Computed values

Compound, Space group, System, Method, Remark, Result
clean Ru(0001), -, "Zr atom (bonded to 4 N, and to Ru of the surface) of intact adsorbed Zr(NMe2)4, coverage 0.99 per nm²", r2SCAN on r2SCAN+rVV10 geometries, -, initial-state Bader charge of Zr (no core hole) 2.18 e; atoms-in-molecules (AIM) charge on Zr with the core vacancy present and its charge counted 1.92 e; gain in QTAIM electron population of the adsorbate due to the core hole (exaggerates the charge transfer) 1.02
surface reaction Al(CH3)2Cl* + IrCl(CO)3* ⟶ Al(CH3)2Cl2* + Ir(CO)3* on the Al/Ir-terminated IrAl(110) slab, -, -, optB88-vdW//rev-vdW-DF2, this method puts whole depositions too far uphill, reaction energy for separately adsorbed reactants and products -0.01 eV
the aqueous reaction H3PO4 + Si(OH)3(NHSi(OH)3) → Si(OH)3(NH2) + Si(OH)3(OP(O)(OH)2), -, "undissociated molecules at 1 mol/L in pure water, no explicit solvent", PBE0-D3(BJ)/SMD//B3LYP-D4, checked against only a few measurements, ΔG_rxn at 25 °C -30.3 kJ mol⁻¹
the gas-phase reaction YI → Y + I, -, -, a collision-limit estimate on ωB97M(2)//PBE0-D3(BJ), not checked against measurements, upper limit of log10 k∞ (k∞ in s⁻¹) at 200 °C -24.9; upper limit of log10 k∞ (k∞ in s⁻¹) at 300 °C -18.0; upper limit of log10 k∞ (k∞ in s⁻¹) at 400 °C -13.1
corundum (alumina), -, "V_O–N_O pair, charge +2, spin 1/2, about C1 symmetry, nucleus: Al with 4 O at 1.80 to 1.92 Å and 1 N at 1.92 Å, 1.92 Å from the atom with the most spin", PBEsol on HSE06 geometries, the isotropic part lacks core polarization, ²⁷Al isotropic hyperfine coupling constant -18.1 MHz; b(²⁷Al) = (A∥ − A_iso)/2 1.18 MHz
diamond-cubic Ge, Fd-3m, "As on Ge's site next to N on Ge's site, at the measured lattice, charge 0, atom: N with 3 Ge at 1.94 to 1.95 Å, part of the defect", r²SCAN, -, ground-state partial charge on nitrogen from Bader analysis -1.38 e
"hydroxylated monoclinic ZrO2(-111), with 4.5 bridging OH per nm²", -, "C atom (in C2H3O2; bonded to 2 O and C) of reacted acetic acid (split into C2H3O2 (on Zr) and H (on O)), coverage 0.75 per nm²", r2SCAN ΔSCF on r2SCAN+rVV10 geometries, "its lab check passed, but had no case like this; other products may be lower; less sure, as electrons probably drifted into a level that the hole pulls down", C 1s XPS binding energy referred to the vacuum level of the surface before adsorption and calibrated to a single measured peak 293.46 eV
hydrogen-covered silicon (001) 2×1 surface, -, "reaction SiH4(g) + H* → SiH3* + H2(g) (exchange with a surface group; the two bonds swap partners) at a surface Ge atom next to Ge, 2.36 nm² cell", HSE06-D3(BJ)//r2SCAN+rVV10, not checked against measurements, "reactant adsorption energy (negative if bound) -0.29 eV; reaction energy from separated reactants to separated products -0.39 eV; energy of the adsorbed products relative to the separated reactants, before desorption -0.43 eV; desorption energy E_des (gaseous product) 0.04 eV"
AlCp adsorbed on Al/Co-terminated CoAl(110), -, -, detailed balance with unit sticking on optB88-vdW//rev-vdW-DF2, the same calculation in rev-vdW-DF2 missed its lab check on binding energies, log10 of the desorption rate constant in s⁻¹ at 200 °C -14.2; log10 of the desorption rate constant in s⁻¹ at 300 °C -8.9; log10 of the desorption rate constant in s⁻¹ at 400 °C -5.3
clean C54 TiSi2(001) surface, -, "surface Ti atom (bonded to H and 8 Si, and to C of the adsorbate; level with the adsorbate-free surface's top heavy atom; one of 2 alike) beside intact adsorbed GaEt3, coverage 0.64 per nm²", r2SCAN ΔSCF on r2SCAN+rVV10 geometries, "its lab check passed, but had no case like this; the thin slab distorts; the surface is metastable, as it has a lower form; at best metastable, as a reacted form is lower", "ΔEB(Ti 2p3/2) relative to the substrate line 0.47 eV; Ti 2p3/2 CLS in the initial-state approximation, relative to the substrate peak 0.86 eV; relaxation contribution to the Ti 2p3/2 chemical shift with respect to the substrate peak -0.39 eV"
one Co atom on free-standing monolayer 1H-WS2 with a vacancy of one W and three of its S neighbours (cut from the upper face), -, where it lands from below, r2SCAN+rVV10, -, Bader charge of Co 0.42 e; Hirshfeld-partitioned spin magnetization on Co 1.40 μ_B; net magnetic moment (spin) 3 μ_B; nearest-neighbor Co–S distance 2.16 angstrom; nearest-neighbor Co–W distance 2.77 angstrom
[Pt(OH)3(H2O)]⁻ = [Pt(OH)4]²⁻ + H⁺ (aqueous), -, -, ωB97M-V/SMD//B3LYP-D4 with 12 explicit outer waters, this method missed its lab check; the method's mean absolute error on like measurements is 1.6 log units, acidity constant pK_a at 25 °C 9.8; standard reaction Gibbs energy at 25 °C 55.7 kJ mol⁻¹